Simulation summary

triclinic Y4Al2SnPbSi4 [No. 2]
functional: AM05
volume: 20.9 Å³ per atom